DFT results

According to HSE06 on r2SCAN geometries, an O atom (bonded to 2 In and 2 Ga; 2.51 Å from the defect) at interstitial H (charge -1; as H on metal; nearest metals In at 1.9 Å, In at 2.0 Å, In at 2.3 Å, Ga at 3.2 Å and In at 3.3 Å) in amorphous In-Ga-O with In:Ga = 2:1 (remark: such values missed their lab check; a learned potential made the glass; usually not the lowest form at this charge) has a C_Q(¹⁷O) of -1.82 MHz.
According to r²SCAN, an O atom (bonded to 1 In, 1 Ga and 2 Zn; 3.21 Å from the defect) at an O vacancy (charge 0; the missing O was bonded to 1 Ga and 2 Zn; nearest metals Ga at 1.5 Å, Zn at 1.7 Å, Zn at 2.2 Å, Zn at 3.1 Å and Zn at 3.2 Å) in amorphous InGaZnO_x (In/Ga/Zn molar ratio 1/1/4) (remark: such values missed their lab check; a learned potential made the glass) has a C_Q(¹⁷O) of -2.05 MHz and an electric field gradient asymmetry parameter of 0.82.